When Ni(100) (FM state) with Pt on one Ni site 3.4 Å deep is calculated with rev-vdW-DF2 (remark: this method missed its lab check on pure metals), the Pt_Ni defect formation energy (μ_Pt from solid Pt, μ_Ni from ferromagnetic bulk Ni) is -0.13 eV and the energy of segregation from the corresponding site 5.2 Å deep to this site (negative if favorable) is -0.01 eV.